Computed values

* barium triselenide in Cmcm, #63: PET-OMat-S+D3(BJ) (machine-learned potential) arithmetic mean of the Voigt and Reuss shear moduli 7.51 GPa, aggregate Young's modulus Y (VRH) 20.19 GPa, energy difference ΔE with respect to the P4̄21m phase 91.36 meV atom⁻¹, ν_H 0.343, polycrystalline longitudinal elastic wave velocity v_l 2.588 km s⁻¹, v_t (polycrystal) 1.264 km s⁻¹
* ordered GaP₀.₈Sb₀.₂ in I4̄, #82: PET-OMat-S (machine-learned potential) arithmetic mean of the Voigt and Reuss shear moduli 44.35 GPa, aggregate Young's modulus Y (VRH) 108.8 GPa, stiffness matrix element C11 116.7 GPa, stiffness matrix element C12 35.90 GPa, stiffness matrix element C13 45.49 GPa, stiffness matrix element C33 108.4 GPa
* ordered AlSe₀.₅S₀.₅ in Cm, #8: PET-OMat-S+D3(BJ) (machine-learned potential) arithmetic mean of the Voigt and Reuss shear moduli 14.67 GPa, aggregate Young's modulus Y (VRH) 36.09 GPa, ν_H 0.230
* Sr₂CaZn₂P₄ in C2/m, #12: DFT (PBEsol) arithmetic mean of the Voigt and Reuss shear moduli 38.56 GPa, aggregate Young's modulus Y (VRH) 95.59 GPa, frequency of the highest optical mode at Γ in the computed cell 394.7 cm⁻¹, ΔE_mix vs. C2/m Sr₃Zn₂P₄ and C2/m Ca₃Zn₂P₄ -9.211 meV atom⁻¹, ν_H 0.239, polycrystalline longitudinal elastic wave velocity v_l 5.247 km s⁻¹
* BaLaNi₂Ru₂Ge₄ in C222, #21: MACE-MPA-0 (machine-learned potential) arithmetic mean of the Voigt and Reuss shear moduli 32.40 GPa, aggregate Young's modulus Y (VRH) 83.23 GPa, ν_H 0.284, polycrystalline longitudinal elastic wave velocity v_l 3.792 km s⁻¹, v_t (polycrystal) 2.082 km s⁻¹, Debye temperature (elastic) 255.9 K
* LiBiSSe in R3m: DFT (PBEsol) arithmetic mean of the Voigt and Reuss shear moduli 25.32 GPa, aggregate Young's modulus Y (VRH) 63.62 GPa, stiffness matrix element C11 89.45 GPa, stiffness matrix element C12 29.64 GPa, stiffness matrix element C13 24.67 GPa
* Sr₂MgCd₃In₂Sn₂ in C2, #5: PET-OMAD-S (machine-learned potential) arithmetic mean of the Voigt and Reuss shear moduli 20.96 GPa, aggregate Young's modulus Y (VRH) 54.06 GPa, frequency of the highest optical mode at Γ in the computed cell 218.9 cm⁻¹, ΔE_mix vs. I4mm SrMg₂InSn and I4mm SrCd₂InSn -6.605 meV atom⁻¹, ν_H 0.290, polycrystalline longitudinal elastic wave velocity v_l 3.374 km s⁻¹
* AgLi₂LaP₂ in P3̄m1, #164: DFT-LDA arithmetic mean of the Voigt and Reuss shear moduli 26.86 GPa, aggregate Young's modulus Y (VRH) 72.04 GPa, stiffness matrix element C11 140.9 GPa, stiffness matrix element C12 40.99 GPa, stiffness matrix element C13 41.46 GPa, stiffness matrix element C33 150.2 GPa
* AuAgS₄ in P2/c, #13: PET-OMAD-S (machine-learned potential) arithmetic mean of the Voigt and Reuss shear moduli 19.47 GPa, aggregate Young's modulus Y (VRH) 50.68 GPa, ν_H 0.301, polycrystalline longitudinal elastic wave velocity v_l 3.344 km s⁻¹, v_t (polycrystal) 1.784 km s⁻¹, Debye temperature (elastic) 220.1 K
* Pb2CdSnSe4 in R-3m: DFT (PBEsol) arithmetic mean of the Voigt and Reuss shear moduli 24.75 GPa, aggregate Young's modulus Y (VRH) 65.05 GPa, stiffness matrix element C11 88.74 GPa, stiffness matrix element C12 41.22 GPa, stiffness matrix element C13 45.84 GPa, stiffness matrix element C33 81.18 GPa
* TaW₅Mo₂ in I4/mmm, #139: PET-OMat-S (machine-learned potential) arithmetic mean of the Voigt and Reuss shear moduli 116.8 GPa, aggregate Young's modulus Y (VRH) 306.3 GPa, stiffness matrix element C11 458.2 GPa, stiffness matrix element C12 178.4 GPa, stiffness matrix element C13 175.9 GPa, stiffness matrix element C33 459.2 GPa
* In₃Ga₂Al₂P₇ in I4̄m2, #119: PET-MAD-S 1.6+D3(BJ) (machine-learned potential) arithmetic mean of the Voigt and Reuss shear moduli 40.33 GPa, aggregate Young's modulus Y (VRH) 102.7 GPa, stiffness matrix element C11 137.1 GPa, stiffness matrix element C12 30.31 GPa, stiffness matrix element C13 57.54 GPa, stiffness matrix element C33 112.6 GPa